Calculated properties

1. PtTi4S8 [C2/m]: r2SCAN stiffness coefficient c46 -10.4 GPa
2. orthorhombic Ti5Ru6Zn [Immm, #71]: r2SCAN electronic DOS at the Fermi energy 0.49 per eV per atom
3. Li5AuO4 [C2/m]: r2SCAN E above hull 0.0 meV/atom, cohesive energy 3.93 eV per atom, crystal density 4.85 g cm⁻³, ΔH_f (incl. SOC) -1.674 eV per atom
4. orthorhombic Ca3PdZn2 [Pnma, #62]: r2SCAN Ca 3d partial density of states at the Fermi level per eV per Ca atom 0.55, Pd 4d partial density of states at the Fermi level per eV per Pd atom 0.13, Zn 3d partial density of states at the Fermi level per eV per Zn atom 0.006
5. triclinic MgMnSiO5 [P-1, #2]: r2SCAN+U stiffness coefficient c44 107 GPa, stiffness coefficient c55 93.5 GPa, stiffness coefficient c66 73.8 GPa, stiffness coefficient c14 25.0 GPa, stiffness coefficient c15 49.9 GPa, stiffness coefficient c16 -59.3 GPa
6. Ca2Pt3Ga5 [Ibam]: r2SCAN ħω_p 3.03 eV, Fermi velocity v_F (rms) 4.62 ×10⁵ m/s, interconnect figure of merit ρλ 26.7 ×10⁻¹⁶ Ω m², plasma frequency along the direction where it is lowest 2.40 eV, maximum Drude plasma frequency 3.55 eV, resistivity scaling figure of merit ρλ for the best axis 20.5 ×10⁻¹⁶ Ω m²
7. L13 Pt3Cu: r2SCAN average QTAIM charge of Pt -0.15 e, average QTAIM charge of Cu 0.45 e
8. tetragonal HfPdGa5 [P4/mmm, #123]: r2SCAN electronic DOS at the Fermi energy 0.31 per eV per atom
9. Zn4Ga4Al [I4/mmm]: r2SCAN occupation n_3d per Zn atom 10, band center ε_3d − E_F of occupied Zn states -7.89 eV, occupation n_4s per Ga atom 1.3, band center ε_4s − E_F of occupied Ga states -5.94 eV, occupation n_4p per Ga atom 2.4, band center ε_4p − E_F of occupied Ga states -4.48 eV
10. cubic Cs2NaCuCl6 [Fm-3m, #225]: r2SCAN+rVV10 E above hull 12 meV/atom, cohesive energy 3.13 eV per atom, crystal density 3.54 g cm⁻³
11. monoclinic C16H12CdN6S4 [P2_1/c, #14]: r2SCAN+rVV10 linear pressure coefficient of E_g 89.3 meV/GPa, calculated band gap volume deformation potential -1.33 eV, calculated volume deformation potential of the minimum direct band gap -1.33 eV, bulk modulus B 14.9 GPa
12. Ta5CrFe4 [P4/mmm]: r2SCAN calculated bandgap 0.0 eV
13. orthorhombic TcOF2 [Pnna, #52]: r2SCAN shifted to the HSE06 gap n_a(589 nm) 1.82, n_b(589 nm) 2.64, n_c(589 nm) 2.42
14. tetragonal IrAl5 [I4/mcm, #140]: r2SCAN absorptive part of the interband relative permittivity at 0.5 eV 18, absorptive part of the interband relative permittivity at 0.75 eV 26, absorptive part of the interband relative permittivity at 1 eV 26, absorptive part of the interband relative permittivity at 1.25 eV 28, absorptive part of the interband relative permittivity at 1.5 eV 21, absorptive part of the interband relative permittivity at 2 eV 25
15. orthorhombic CsAsSe2 [Pbca, #61]: r2SCAN+rVV10 splitting of the top two valence bands 0.00 eV
16. Rh2WGa [P4/mmm]: r2SCAN absorptive part of the interband relative permittivity at 3 eV 20, absorptive part of the interband relative permittivity at 5 eV 12